Computed values

monoclinic Ga<sub>3</sub>Al<sub>2</sub>P<sub>3</sub>As<sub>2</sub> [No. 8], Ni atom occupying an Al lattice site (next to 1 As and 3 P), on 1 of 6 sublattice sites | DFT (r2SCAN) | lattice constant a: 12.93 angstrom | lattice constant b: 3.917 angstrom | c-axis lattice parameter: 9.532 angstrom | average of the 4 shortest interatomic distances from the doping site: 2.279 angstrom | lattice volume change on a per-atom basis: -1.282 %
rhombohedral InGaSSe [No. 160], 2D form, 2-layer stack | DFT (LDA) (remark: doubtful) | E<sub>vac</sub> − E<sub>CBM</sub>: 4.15 eV
trigonal Zn<sub>3</sub>SSe<sub>2</sub> [No. 156] | GLLB-SC | theoretical band-gap energy: 2.28 eV
SnGe [P63mc], Ga substituting for Sn, 1 in 18 | DFT (PBEsol) | electronic density of states near the Fermi level (within about 0.4 eV): 0.113 states/eV per atom
cubic CdO (001) surface [No. 225], film thickness 7.1 Å | r2SCAN+D3(BJ) | theoretical band-gap energy: 0.27 eV [expt.: bulk CdO (rocksalt, Fm-3m): band gap = 0.84 eV (300 K, indirect)]
Lu2ScTaO7 [Ama2] | DFT (r2SCAN) (remark: doubtful: it includes the strain energy of another functional's geometry) | formation energy from the elements: -3.67 eV/atom
monoclinic Na<sub>2</sub>ZnHfO<sub>4</sub> (010) surface [No. 12], film thickness 7.8 Å | DFT (LDA) | ionization potential: 4.45 eV
monoclinic GeSi<sub>3</sub> (100) surface [No. 5], H-terminated 6.8 Å slab | DFT (PBEsol) | E<sub>vac</sub> − E<sub>CBM</sub>: 3.72 eV
K2PbSiTe4 [C2/m], (010) surface, 4.2 Å film | DFT (PBE) | surface energy: -0.03 J/m²
rhombohedral HfGeSi<sub>4</sub>N<sub>8</sub> [No. 160] | DFT (PBEsol) | hole eff. mass (directional harmonic avg.): 0.677 m_e
InGaAlAs<sub>3</sub>, (010)-cut slab, film thickness ca. 10 Å, Miller indices {100} in the underlying tetragonal lattice, P substitution at the outermost As positions | DFT (PBE) | E<sub>vac</sub> − E<sub>CBM</sub>: 4.27 eV
orthorhombic Fe<sub>2</sub>PtNi (110) surface [No. 47], film thickness 8.5 Å | WC | electronic density of states near the Fermi level (within about 0.2 eV): 0.840 states/eV per atom | spin polarization near the Fermi level: -61.68 % | highest spin moment of any atom: 2.992 Bohr magnetons